Calculated properties

Calculations on a neutral missing Zr atom in ZrNiCu₄ (F4̄3m, cubic) (24-atom supercell, elemental reference states) with HSE (remark: doubtful: it includes the strain energy of another functional's geometry) yield a defect formation energy of 3.70 eV.

With r²SCAN, we obtain for a neutral missing As atom (site 2 of 5) in InAl₅As₅Sb (Cm, monoclinic) (36-atom host supercell) (remark: doubtful) a net spin moment of the cell of 0.500 μB and a largest spin moment on one atom of 0.062 μB.